With r2SCAN+rVV10, we obtain for the reaction GeH4(g) + NH2* → NH(GeH3)* + H2(g) (exchange with a surface group; the two bonds swap partners) at a surface In atom on otherwise clean (101̄0)-oriented InN surface (H on an adjacent N, 1.61 nm² surface cell) (remark: the surface rearranged as it relaxed) a r(Ge-N), bond formed, in the product geometry of 1.80 Å.